Calculated properties

compound  space group  case  functional  remark  result
ordered Ge1.5Si1.5N4  C2  uniaxial ε_[001] = +2.4%, ε⊥ = 0  GGA-PBEsol  -  avg. NN distance rNN 1.777 Å; shortest center-to-vertex distance in the Ge coordination polyhedron 1.845 Å; longest Ge bond length in the first coordination shell 1.881 Å
YGe3  Cmcm  biaxially strained by -3% in the (001) plane, cell otherwise fixed  r²SCAN  -  avg. NN distance rNN 2.570 Å; shortest center-to-vertex distance in the Ge coordination polyhedron 2.436 Å; longest Ge bond length in the first coordination shell 2.949 Å
CsGaSeTe  Pmm2  on the lattice of CsScSeTe  GGA-PBE  -  avg. NN distance rNN 2.870 Å; avg. NN distance at the Ga site (4 neighbors) 2.681 Å
V3Sn  P63/mmc  same cell size and shape as Mn3Sn  GGA-PBE  -  avg. NN distance rNN 2.563 Å; avg. NN distance at the V site (12 neighbors) 2.685 Å
petedunnite (CaZnSi2O6)  C2/c  +0.75% shear strain between [100] and [010]  r²SCAN  -  avg. NN distance rNN 1.729 Å; shortest center-to-vertex distance in the O coordination polyhedron 1.590 Å; longest O bond length in the first coordination shell 1.687 Å
B2 TiRu  -  uniaxial ε_[001] = +3%, ε⊥ = 0  GGA-PBEsol  -  avg. NN distance rNN 2.664 Å; shortest center-to-vertex distance in the Ru coordination polyhedron 2.664 Å; longest Ru bond length in the first coordination shell 2.664 Å
CsLuF4  R-3m  same cell size and shape as RbLuF4  GGA-PBEsol  doubtful  avg. NN distance rNN 2.240 Å
Ir  -  -  DFT-LDA  doubtful  avg. NN distance rNN 2.705 Å; avg. NN distance at the Ir site (12 neighbors) 2.705 Å
Heusler MnCo2Si  -  same cell size and shape as MnCo2Ge  GGA-PBEsol  -  avg. NN distance rNN 2.454 Å; avg. NN distance at the Si site (8 neighbors) 2.454 Å
PdSeS  P21/c  +2.25% shear, axes [010] and [100]  GGA-PBEsol  -  avg. NN distance rNN 2.277 Å; shortest center-to-vertex distance in the S coordination polyhedron 2.113 Å
Ni2OTe  P3m1  same cell size and shape as Mn2OTe  GGA-PBE  -  avg. NN distance rNN 2.084 Å; Ni-site bond distance averaged over the first neighbor shell 2.036 Å
3C-SiC  F-43m  biaxially strained by +1% in the (001) plane, cell otherwise fixed  GGA-PBE  -  avg. NN distance rNN 1.909 Å; shortest center-to-vertex distance in the C coordination polyhedron 1.909 Å; longest C bond length in the first coordination shell 1.909 Å
Ti2NbN3  P-3m1  same cell size and shape as Zr2NbN3  GGA-PBEsol  -  avg. NN distance rNN 2.230 Å; avg. NN distance at the Ti site (6 neighbors) 2.227 Å
AlScTa2O8  P2  uniaxial ε_[001] = +3%, ε⊥ = 0  GGA-PBEsol  -  avg. NN distance rNN 1.947 Å; shortest center-to-vertex distance in the Sc coordination polyhedron 2.063 Å; longest Sc bond length in the first coordination shell 2.137 Å
HgZn3S4  P3m1  +1.12% shear strain between [1-100] and [11-20]  r²SCAN  -  avg. NN distance rNN 2.353 Å; shortest center-to-vertex distance in the Zn coordination polyhedron 2.313 Å; longest Zn bond length in the first coordination shell 2.370 Å
Ba2ScNbO6  C2/m  same cell size and shape as Ba2NdNbO6  GGA-PBEsol  -  avg. NN distance rNN 2.245 Å; avg. NN distance at the Sc site (6 neighbors) 2.204 Å
TaWCo3Cu  R3m  biaxially strained by +1% in the (0001) plane, cell otherwise fixed  DFT-LDA  -  avg. NN distance rNN 2.438 Å; shortest center-to-vertex distance in the Cu coordination polyhedron 2.314 Å; longest Cu bond length in the first coordination shell 2.322 Å
orthorhombic WTe2  -  uniaxial ε_[010] = +2%, ε⊥ = 0  PBE+D3(BJ)  -  avg. NN distance rNN 2.749 Å; shortest center-to-vertex distance in the W coordination polyhedron 2.712 Å; longest W bond length in the first coordination shell 2.870 Å
ordered VSe1.5Te0.5  -  atomically thin sheet, under an in-plane biaxial strain of -1.2%  GGA-PBE  -  avg. NN distance rNN 2.524 Å; distance between the outermost atomic planes 3.473 Å; shortest center-to-vertex distance in the Te coordination polyhedron 2.710 Å; longest Te bond length in the first coordination shell 2.721 Å
Ag2Se  P21/c  on the lattice of Ag2Te  r²SCAN  doubtful  avg. NN distance rNN 2.626 Å; avg. NN distance at the Se site (8 neighbors) 2.972 Å
InAl5As6  P3m1  +2.4% shear, axes [1-100] and [11-20]  GGA-PBEsol  -  avg. NN distance rNN 2.467 Å; shortest center-to-vertex distance in the In coordination polyhedron 2.559 Å; longest In bond length in the first coordination shell 2.626 Å
HfWFe2  Pmmm  same cell size and shape as HfWRu2  GGA-PBEsol  -  avg. NN distance rNN 2.693 Å; avg. NN distance at the Fe site (14 neighbors) 2.911 Å
MnFeCo6  P4/mmm  on the lattice of MnFePt6  GGA-PBE  -  avg. NN distance rNN 2.686 Å; avg. NN distance at the Co site (12 neighbors) 2.772 Å
ordered NiGe0.5Si0.5  P21/m  biaxially strained by +2% in the (001) plane, cell otherwise fixed  GGA-PBEsol  -  avg. NN distance rNN 2.315 Å; shortest center-to-vertex distance in the Ge coordination polyhedron 2.352 Å; longest Ge bond length in the first coordination shell 2.840 Å
CoPt2Al2  Imm2  same cell size and shape as CoNi2Al2  GGA-PBE  -  avg. NN distance rNN 2.362 Å; avg. NN distance at the Pt site (12 neighbors) 2.630 Å
In2Ga2As3Sb  Cm  -4.5% biaxial strain in the (001) plane, other dimensions held  GGA-PBEsol  -  avg. NN distance rNN 2.453 Å; shortest center-to-vertex distance in the In coordination polyhedron 2.548 Å; longest In bond length in the first coordination shell 2.709 Å
AgCu2Al3  Fmm2  biaxially strained by +1.6% in the (001) plane, cell otherwise fixed  r²SCAN  -  avg. NN distance rNN 2.531 Å; shortest center-to-vertex distance in the Cu coordination polyhedron 2.401 Å; longest Cu bond length in the first coordination shell 2.760 Å
Cd5Ga3  Pmmm  same cell size and shape as In5Ga3  GGA-PBEsol  -  avg. NN distance rNN 3.115 Å; avg. NN distance at the Cd site (12 neighbors) 3.197 Å
ordered Cd0.25Zn0.75O  Amm2  biaxially strained by +4.5% in the (001) plane, cell otherwise fixed  GGA-PBE  -  avg. NN distance rNN 2.084 Å; shortest center-to-vertex distance in the Zn coordination polyhedron 2.028 Å; longest Zn bond length in the first coordination shell 2.136 Å
Mo2Co3Ni3  P4mm  same cell size and shape as Fe2Co3Ni3  GGA-PBE  -  avg. NN distance rNN 2.484 Å; avg. NN distance at the Mo site (12 neighbors) 2.507 Å
ordered Hf0.5Zr0.25Ti0.25Si  Pm  +0.75% shear, axes [010] and [001]  GGA-PBEsol  -  avg. NN distance rNN 2.542 Å; shortest center-to-vertex distance in the Hf coordination polyhedron 2.638 Å; longest Hf bond length in the first coordination shell 2.909 Å
InGaAlN3  Cm  +1.12% shear, axes [001] and [010]  GGA-PBE  -  avg. NN distance rNN 1.958 Å; shortest center-to-vertex distance in the In coordination polyhedron 2.110 Å; longest In bond length in the first coordination shell 2.175 Å